First-principles data

* gas-phase dissociative electron attachment e⁻ + TiCl3(NHtBu) → TiCl3⁻ + NHtBu: B2GP-PLYP-D3(BJ)//ωB97X-D3(BJ) (remark: not checked against measurements) thermodynamic threshold (T = 0 K) 1.61 eV
* gas-phase ion-pair formation e⁻ + ZnMe(OCH2CF3) → Zn(OCH2CF3)⁻ + CH3⁺ + e⁻: ωB97M-V//ωB97X-D3(BJ) (remark: not checked against measurements) thermodynamic threshold (T = 0 K) 10.91 eV
* gas-phase electron-impact dissociative ionization Ru(PH₃) + e⁻ → PH₃⁺ + Ru + 2e⁻: r2SCAN-D4//ωB97X-D3(BJ) (remark: not checked against measurements; a species has a lower, rearranged form; an atom's spin-orbit lowering may be too small) thermodynamic threshold (T = 0 K) 10.80 eV
* gas-phase dissociative electron attachment e⁻ + SbHMe2 → SbHMe⁻ + CH3: r2SCAN-D4//ωB97X-D3(BJ) (remark: not checked against measurements) thermodynamic threshold (T = 0 K) 1.24 eV
* the gas-phase dissociative electron attachment e⁻ + TeBr2 → TeBr + Br⁻: PBE0-D3(BJ)//ωB97X-D3(BJ) (remark: not checked against measurements) thermodynamic threshold (T = 0 K) -1.17 eV
* gas-phase dissociative ionization e⁻ + SnMeBr2 → SnBr2 + CH3⁺ + 2 e⁻: r2SCAN-D4//ωB97X-D3(BJ) (remark: not checked against measurements) thermodynamic threshold (T = 0 K) 11.10 eV
* e + GeH₂(THF) → GeH(THF)⁻ + H (gas-phase dissociative attachment, anion as a weakly bound complex of fragments), thf: tetrahydrofuran: PBE0-D3(BJ)//ωB97X-D3(BJ) (remark: not checked against measurements) thermodynamic threshold (T = 0 K) 2.06 eV
* polar dissociation of an isolated ReO₂(NH₂) molecule to ReO₂⁻ and NH₂⁺ by electron impact: CCSD(T)//ωB97X-D3(BJ) (remark: not checked against measurements; some of this molecule's thresholds have a large triples correction) thermodynamic threshold (T = 0 K) 13.33 eV
* gas-phase dissociative electron attachment e⁻ + Al(NEt2)3 → Al(NEt2)2⁻ + NEt2: r2SCAN-D4//ωB97X-D3(BJ) (remark: not checked against measurements) thermodynamic threshold (T = 0 K) 2.55 eV
* gas-phase electron-impact dissociative ionization e + HfCl(NH₂) → HfCl⁺ + NH₂ + 2e: PBE0-D3(BJ)//ωB97X-D3(BJ) (remark: not checked against measurements; the spin-orbit correction may lower a closed shell slightly too much) thermodynamic threshold (T = 0 K) 11.44 eV
* the gas-phase dissociative electron attachment e⁻ + TeOF → TeO + F⁻: CCSD(T)//ωB97X-D3(BJ) (remark: not checked against measurements) thermodynamic threshold (T = 0 K) 0.39 eV
* the gas-phase dissociative ionization e⁻ + SbCl → Sb⁺ + Cl + 2 e⁻: PBE0-D3(BJ)//ωB97X-D3(BJ) (remark: not checked against measurements; an atom's spin-orbit lowering may be too small) thermodynamic threshold (T = 0 K) 11.92 eV